rhombohedral Zr$_{2}$Ta$_{2}$C$_{3}$ (space group No. 166), spin-orbit: if heavy by Ziman's formula (on r²SCAN's electron-phonon coupling, with PBEsol's spin-orbit correction) => r2SCAN phonon-limited temperature coefficient of resistivity α at room temperature with any correction for spin-orbit coupling 0.480 % per K
La8NiIr5 (space group I-4) by Ziman's formula (on r²SCAN's electron-phonon coupling, with PBEsol's spin-orbit correction) => r2SCAN phonon-limited temperature coefficient of resistivity α at room temperature with any correction for spin-orbit coupling 0.340 % per K
Hf6NiSn2 (space group P-62m) by Ziman's formula (on r²SCAN's electron-phonon coupling, with PBEsol's spin-orbit correction) => r2SCAN phonon-limited temperature coefficient of resistivity α at room temperature with any correction for spin-orbit coupling 0.346 % per K
cubic PtAlGe (space group No. 216) by Ziman's formula (on r²SCAN's electron-phonon coupling, with PBEsol's spin-orbit correction) => r2SCAN phonon-limited temperature coefficient of resistivity α at room temperature with any correction for spin-orbit coupling 0.363 % per K
tetragonal Sc$_{6}$Sb$_{5}$Te (space group No. 123), spin-orbit: if heavy by Ziman's formula (on r²SCAN's electron-phonon coupling, with PBEsol's spin-orbit correction) => r2SCAN phonon-limited temperature coefficient of resistivity α at room temperature with any correction for spin-orbit coupling 0.367 % per K
B2 ScIr (space group No. 221), spin-orbit: if heavy by Ziman's formula (on r²SCAN's electron-phonon coupling, with PBEsol's spin-orbit correction) => r2SCAN phonon-limited temperature coefficient of resistivity α at room temperature with any correction for spin-orbit coupling 0.368 % per K
rhombohedral Pd$_{3}$Te$_{4}$ (space group No. 166) by Ziman's formula (on r²SCAN's electron-phonon coupling, with PBEsol's spin-orbit correction) => r2SCAN phonon-limited temperature coefficient of resistivity α at room temperature with any correction for spin-orbit coupling 0.345 % per K
hexagonal AlHf$_{3}$N$_{2}$ (space group No. 194), spin-orbit: if heavy by Ziman's formula (on r²SCAN's electron-phonon coupling, with PBEsol's spin-orbit correction) => r2SCAN phonon-limited temperature coefficient of resistivity α at room temperature with any correction for spin-orbit coupling 0.406 % per K
tetragonal YThN$_{2}$ (space group No. 123) by Ziman's formula (on r²SCAN's electron-phonon coupling, with PBEsol's spin-orbit correction) => r2SCAN phonon-limited temperature coefficient of resistivity α at room temperature with any correction for spin-orbit coupling 0.435 % per K
tetragonal hafnium silicon selenide (space group No. 129) by Ziman's formula (on r²SCAN's electron-phonon coupling, with PBEsol's spin-orbit correction) => r2SCAN phonon-limited temperature coefficient of resistivity α at room temperature with any correction for spin-orbit coupling 0.396 % per K
rhombohedral HfTaC$_{2}$ (space group No. 166) by Ziman's formula (on r²SCAN's electron-phonon coupling, with PBEsol's spin-orbit correction) => r2SCAN phonon-limited temperature coefficient of resistivity α at room temperature with any correction for spin-orbit coupling 0.439 % per K
Re2C (space group R3m), spin-orbit: if heavy by Ziman's formula (on r²SCAN's electron-phonon coupling, with PBEsol's spin-orbit correction) => r2SCAN phonon-limited temperature coefficient of resistivity α at room temperature with any correction for spin-orbit coupling 0.393 % per K
tetragonal Y$_{3}$TaPd$_{12}$ (space group No. 123) by Ziman's formula (on r²SCAN's electron-phonon coupling, with PBEsol's spin-orbit correction) => r2SCAN phonon-limited temperature coefficient of resistivity α at room temperature with any correction for spin-orbit coupling 0.355 % per K
orthorhombic LuPtAl (space group No. 62) by Ziman's formula (on r²SCAN's electron-phonon coupling, with PBEsol's spin-orbit correction) => r2SCAN phonon-limited temperature coefficient of resistivity α at room temperature with any correction for spin-orbit coupling 0.358 % per K
half-Heusler MgAuSn by Ziman's formula (on r²SCAN's electron-phonon coupling, with PBEsol's spin-orbit correction) => r2SCAN phonon-limited temperature coefficient of resistivity α at room temperature with any correction for spin-orbit coupling 0.355 % per K
orthorhombic Ti$_{3}$SnO (space group No. 63) by Ziman's formula (on r²SCAN's electron-phonon coupling, with PBEsol's spin-orbit correction) => r2SCAN phonon-limited temperature coefficient of resistivity α at room temperature with any correction for spin-orbit coupling 0.377 % per K
tetragonal Zr$_{4}$Os (space group No. 87) by Ziman's formula (on r²SCAN's electron-phonon coupling, with PBEsol's spin-orbit correction) => r2SCAN phonon-limited temperature coefficient of resistivity α at room temperature with any correction for spin-orbit coupling 0.355 % per K
RbPt4Sn12 (space group Im-3) by Ziman's formula (on r²SCAN's electron-phonon coupling, with PBEsol's spin-orbit correction) => r2SCAN phonon-limited temperature coefficient of resistivity α at room temperature with any correction for spin-orbit coupling 0.344 % per K
orthorhombic Ta$_{4}$GaC$_{2}$ (space group No. 63) by Ziman's formula (on r²SCAN's electron-phonon coupling, with PBEsol's spin-orbit correction) => r2SCAN phonon-limited temperature coefficient of resistivity α at room temperature with any correction for spin-orbit coupling 0.389 % per K
orthorhombic Zr$_{2}$Pd$_{2}$Au (space group No. 63) by Ziman's formula (on r²SCAN's electron-phonon coupling, with PBEsol's spin-orbit correction) => r2SCAN phonon-limited temperature coefficient of resistivity α at room temperature with any correction for spin-orbit coupling 0.348 % per K
orthorhombic Ta$_{4}$SiC$_{2}$ (space group No. 63) by Ziman's formula (on r²SCAN's electron-phonon coupling, with PBEsol's spin-orbit correction) => r2SCAN phonon-limited temperature coefficient of resistivity α at room temperature with any correction for spin-orbit coupling 0.388 % per K
orthorhombic Hf$_{2}$Ge$_{3}$Si (space group No. 51) by Ziman's formula (on r²SCAN's electron-phonon coupling, with PBEsol's spin-orbit correction) => r2SCAN phonon-limited temperature coefficient of resistivity α at room temperature with any correction for spin-orbit coupling 0.372 % per K
tetragonal TlPb (space group No. 123), spin-orbit: if heavy by Ziman's formula (on r²SCAN's electron-phonon coupling, with PBEsol's spin-orbit correction) => r2SCAN phonon-limited temperature coefficient of resistivity α at room temperature with any correction for spin-orbit coupling 0.335 % per K
orthorhombic Nb$_{5}$Ir (space group No. 65) by Ziman's formula (on r²SCAN's electron-phonon coupling, with PBEsol's spin-orbit correction) => r2SCAN phonon-limited temperature coefficient of resistivity α at room temperature with any correction for spin-orbit coupling 0.374 % per K